Calculated properties

According to DFT (PBEsol), full-Heusler MnCo2Ge ((001) in-plane biaxial strain of -3%) has a density of 9.222 g/cm³, a mean distance to the nearest neighbour of 2.433 Å, a shortest distance from Ge to its first shell of neighbours of 2.433 Å, a longest distance from Ge to its first shell of neighbours of 2.433 Å and a strain normal to the (001) plane of 4.008 %.
At the r2SCAN+rVV10 level, Bi2GaSbTe6 in Cm shows a density of 6.835 g/cm³, a mean distance to the nearest neighbour of 2.880 Å, a lattice constant a of 14.93 Å, a lattice constant b of 8.411 Å, a lattice constant c of 11.81 Å and a β of the conventional cell of 115.8 °.
According to DFT (r2SCAN), Ag12Sn3Au in Fmm2 has a density of 10.41 g/cm³, a mean distance to the nearest neighbour of 2.922 Å, a lattice constant a of 9.601 Å, a lattice constant b of 11.91 Å, a lattice constant c of 10.30 Å and a mean distance from the Sn site to its 12 nearest neighbours of 2.977 Å.
At the DFT (PBEsol) level, MnFe2Si in Fm-3m ((001) in-plane biaxial strain of +2%) shows a density of 7.602 g/cm³, a mean distance to the nearest neighbour of 2.401 Å, a shortest distance from Mn to its first shell of neighbours of 2.401 Å, a longest distance from Mn to its first shell of neighbours of 2.401 Å and a strain normal to the (001) plane of -2.858 %.
At the DFT (r2SCAN) level, SrMn7O12 in Im-3 (-2% biaxial strain in the (001) plane) shows a density of 5.551 g/cm³, a mean distance to the nearest neighbour of 1.961 Å, a shortest distance from Sr to its first shell of neighbours of 2.620 Å, a longest distance from Sr to its first shell of neighbours of 2.695 Å and a strain normal to the (001) plane of 1.991 %.
At the DFT (r2SCAN) level, YPtSiGe in Cm shows a density of 8.493 g/cm³, a mean distance to the nearest neighbour of 2.593 Å, a lattice constant a of 17.13 Å, a lattice constant b of 4.131 Å, a lattice constant c of 8.505 Å and a β of the conventional cell of 90.01 °.
According to DFT (r2SCAN), Ti4AlGaC2 in P-6m2 has a density of 4.709 g/cm³, a mean distance to the nearest neighbour of 2.294 Å, a lattice constant a of 3.064 Å, a lattice constant c of 13.54 Å and a mean distance from the Ga site to its 12 nearest neighbours of 2.944 Å.
According to hybrid DFT (HSE06), Cs2Rb2KCuP2 in R-3m has a density of 3.623 g/cm³, a mean distance to the nearest neighbour of 3.051 Å, a lattice constant a of 5.992 Å, a lattice constant c of 26.59 Å and a mean distance from the P site to its first shell of neighbours of 2.264 Å.
At the DFT (r2SCAN) level, Hg2MgSeTe2 in P3m1 shows a density of 6.474 g/cm³, a mean distance to the nearest neighbour of 2.747 Å, a lattice constant a of 4.518 Å, a lattice constant c of 11.02 Å and a mean distance from the Mg site to its 4 nearest neighbours of 2.709 Å.
At the DFT (r2SCAN) level, TaWFe4 in P-3m1 shows a density of 12.33 g/cm³, a mean distance to the nearest neighbour of 2.512 Å, a lattice constant a of 4.827 Å, a lattice constant c of 7.850 Å and a mean distance from the W site to its 16 nearest neighbours of 2.847 Å.
At the DFT (r2SCAN) level, MgSnS2 in P4/mmm shows a density of 4.020 g/cm³ and a mean distance to the nearest neighbour of 2.774 Å.
According to DFT (PBEsol), GdLa2O4Cl in P4/mmm has a density of 6.168 g/cm³, a mean distance to the nearest neighbour of 2.435 Å, a lattice constant a of 3.978 Å, a lattice constant c of 9.093 Å and a mean distance from the Gd site to its 8 nearest neighbours of 2.421 Å.